First-principles data

When Mo(NtBu)2(NMe2)2 adsorbed on bare Mo(110) (coverage 0.65 per nm², intact) is calculated with vdW-DF2 (remark: at best metastable, as a reacted form is lower in r2SCAN+rVV10), the shortest Mo(ads)–Mo(surf) bond is 2.73 Å.